Computed values

According to PBE0-D3(BJ)/SMD//B3LYP-D4, the scission of the Si–O bond in the borosilicate glass model cluster SiF3-OB(OH)2 by aqueous OH⁻ (3 additional explicit water molecules, 1 M etchant, associative pathway, not the lowest path found) (remark: this method missed its lab check) has a largest free energy barrier at 25 °C measured from the reactants or any preceding minimum of 60.8 kJ mol⁻¹.